Calculated properties

Calculations on a (110)-oriented surface of CaYS2 in P4/mmm, No. 123 (thickness t = 5.5 Å) with HSE (remark: doubtful: it includes the strain energy of another functional's geometry) yield a surface energy of 0.6 J/m².

With GGA-PBEsol, we obtain for a (100)-oriented surface of Ni6SiS2 in I4mm, No. 107 (thickness t = 3.5 Å) a surface energy of 1.5 J/m².

Calculations on a (010)-oriented surface of MgCdS2 in Pmmn, No. 59 (thickness t = 13.2 Å) with HSE yield a surface energy of 0.4 J/m².

With HISS, we obtain for a (001)-oriented surface of AgAl in Fd-3m, No. 227 (thickness t = 10.0 Å) (remark: doubtful: it includes the strain energy of another functional's geometry) a surface energy of 1.1 J/m².

With TM, we obtain for a (001)-oriented surface of IrAsTe in P21/c, No. 14 (thickness t = 15.5 Å) (remark: doubtful: it includes the strain energy of another functional's geometry) a surface energy of 1.1 J/m².

With r²SCAN, we obtain for a (100)-oriented surface of Mg8Bi in I4/mmm, No. 139 (thickness t = 9.7 Å) a surface energy of 0.7 J/m².

Calculations on the (110) surface of Ti3Ru2 in P4/mmm (4.3 Å film) with MACE-MPA-0 (machine-learned potential) yield a surface energy of 2.1 J/m².

Calculations on a (010)-oriented surface of dithallium tritelluride in C2/c, No. 15 (thickness t = 12.9 Å) with r²SCAN yield a surface energy of 0.2 J/m².